DFT results

gas-phase dissociative electron attachment e⁻ + IrMe2 → IrMe + CH3⁻ | CCSD(T)//ωB97X-D3(BJ) (remark: not checked against measurements) | thermochemical threshold at 0 K: 2.55 eV
gas-phase dissociative electron attachment e⁻ + GaMe2(NCO) → GaMe(NCO)⁻ + CH3 | B2GP-PLYP-D3(BJ)//ωB97X-D3(BJ) (remark: not checked against measurements) | thermochemical threshold at 0 K: 1.26 eV
dissociative ionization of gas-phase AsO2Cl by electron impact to give AsOCl⁺ + O + 2e⁻ | B2GP-PLYP-D3(BJ)//ωB97X-D3(BJ) (remark: not checked against measurements) | thermochemical threshold at 0 K: 13.64 eV
gas-phase dissociative electron attachment e⁻ + InMe2Et → InMeEt⁻ + CH3 | r2SCAN-D4//ωB97X-D3(BJ) (remark: not checked against measurements) | thermochemical threshold at 0 K: 1.21 eV
the gas-phase dissociative electron attachment e⁻ + SiH → Si⁻ + H | ωB97M-V//ωB97X-D3(BJ) (remark: not checked against measurements) | thermochemical threshold at 0 K: 1.82 eV
dissociative electron ionisation of isolated SiH3(CF3) (products: SiH3, CF3⁺, 2 e⁻) | r2SCAN-D4//ωB97X-D3(BJ) (remark: not checked against measurements) | thermochemical threshold at 0 K: 12.42 eV
the gas-phase dissociative electron attachment e⁻ + HSO2 → S(O)H + O⁻ | r2SCAN-D4//ωB97X-D3(BJ) (remark: not checked against measurements) | thermochemical threshold at 0 K: 2.53 eV
gas-phase dissociative ionization e⁻ + SH(OiPr) → SH + OiPr⁺ (rearranged) + 2 e⁻ | ωB97M-V//ωB97X-D3(BJ) (remark: not checked against measurements) | thermochemical threshold at 0 K: 8.18 eV
gas-phase ion-pair formation e⁻ + InHEt2 → InEt2⁺ + H⁻ + e⁻ | CCSD(T)//ωB97X-D3(BJ) (remark: not checked against measurements) | thermochemical threshold at 0 K: 7.97 eV
the gas-phase dissociative ionization e⁻ + VO(OiPr) → VO⁺ + OiPr + 2 e⁻ | B2GP-PLYP-D3(BJ)//ωB97X-D3(BJ) (remark: not checked against measurements) | thermochemical threshold at 0 K: 11.30 eV
CuO(g) + e⁻ → Cu(g) + O⁻(g) | PBE0-D3(BJ)//ωB97X-D3(BJ) (remark: not checked against measurements) | thermochemical threshold at 0 K: 1.33 eV
the gas-phase dissociative ionization e⁻ + SiH(NCO) → Si(NCO)⁺ + H + 2 e⁻ | r2SCAN-D4//ωB97X-D3(BJ) (remark: not checked against measurements) | thermochemical threshold at 0 K: 10.05 eV
gas-phase ion-pair formation e⁻ + Rh(CO)(CNMe) → Rh(CNMe)⁻ + CO⁺ + e⁻, CNMe: methyl isocyanide | PBE0-D3(BJ)//ωB97X-D3(BJ) (remark: not checked against measurements) | thermochemical threshold at 0 K: 15.18 eV
gas-phase ion-pair dissociation e⁻ + SiH2(C2H4) → SiH(C2H4)⁺ (rearranged) + H⁻ + e⁻ | CCSD(T)//ωB97X-D3(BJ) (remark: not checked against measurements) | thermochemical threshold at 0 K: 9.98 eV
gas-phase dissociative ionization e⁻ + AsMe2(SMe) → AsMe(SMe) + CH3⁺ + 2 e⁻ | B2GP-PLYP-D3(BJ)//ωB97X-D3(BJ) (remark: not checked against measurements) | thermochemical threshold at 0 K: 12.27 eV
gas-phase dissociative ionization e⁻ + guan → (CH3)2NCNCH(CH3)2 + NiPr⁺ (rearranged) + 2 e⁻, parent molecule: the neutral radical of the N,N'-diisopropyl-2-dimethylamidoguanidinato ligand | PBE0-D3(BJ)//ωB97X-D3(BJ) (remark: not checked against measurements) | thermochemical threshold at 0 K: 9.58 eV
ionizing collision of an electron with a free RuF6 molecule producing RuF5 + F⁺ + 2e | B2GP-PLYP-D3(BJ)//ωB97X-D3(BJ) (remark: not checked against measurements) | thermochemical threshold at 0 K: 19.32 eV
the gas-phase dissociative electron attachment e⁻ + 1,3,5-C6H3F3 → C6H2F3 (SMILES Fc1[c]c(F)cc(F)c1) + H⁻, parent molecule: 1,3,5-trifluorobenzene | CCSD(T)//ωB97X-D3(BJ) (remark: not checked against measurements) | thermochemical threshold at 0 K: 4.35 eV
gas-phase ion-pair formation e⁻ + Ni(NMe2) → Ni⁺ + NMe2⁻ + e⁻ | CCSD(T)//ωB97X-D3(BJ) (remark: not checked against measurements; spin-contaminated) | thermochemical threshold at 0 K: 9.52 eV
gas-phase dissociative ionization e⁻ + W(OMe)3 → W(OMe)2⁺ + OCH3 + 2 e⁻ | PBE0-D3(BJ)//ωB97X-D3(BJ) (remark: not checked against measurements) | thermochemical threshold at 0 K: 9.90 eV
reaction WSF3(g) + e⁻ → WF3(g) + S⁻(g) | B2GP-PLYP-D3(BJ)//ωB97X-D3(BJ) (remark: not checked against measurements; a ground state's spin is unsure) | thermochemical threshold at 0 K: 3.12 eV
the gas-phase dissociative electron attachment e⁻ + AlMe2(NH2) → AlMe(NH2) + CH3⁻ | CCSD(T)//ωB97X-D3(BJ) (remark: not checked against measurements) | thermochemical threshold at 0 K: 3.52 eV
the gas-phase dissociative ionization e⁻ + WCl2(OH) → WCl2⁺ + OH + 2 e⁻ | CCSD(T)//ωB97X-D3(BJ) (remark: not checked against measurements) | thermochemical threshold at 0 K: 12.79 eV
the gas-phase ion-pair formation e⁻ + Sb2 → Sb⁺ + Sb⁻ + e⁻, parent molecule: diantimony | PBE0-D3(BJ)//ωB97X-D3(BJ) (remark: not checked against measurements; an atom's spin-orbit lowering may be too small) | thermochemical threshold at 0 K: 10.44 eV